Calculated properties

When the reaction O-Sn(NMe2)3* + H → O-Sn(NMe2)2* + HNMe2 (ligand's removal by a hydrogen atom; following O-H* + Sn(NMe2)4 → O-Sn(NMe2)3* + HNMe2; the grafted Sn is bonded to one O of the surface) on α-cristobalite SiO2(101) with 4.9 Q3 silanols (single Si-OH) per nm² (1.63 nm² cell) is calculated with HSE06-D3(BJ)//r2SCAN+rVV10 with a CCSD(T) cluster correction (remark: not checked against measurements; a barrierless path may exist; a lower path may exist; the surface has already gained unpaired spins), the activation barrier from the adsorbed state is 0.83 eV and the overall activation energy, largest rise from any state to a later one, with desorption included is 0.93 eV.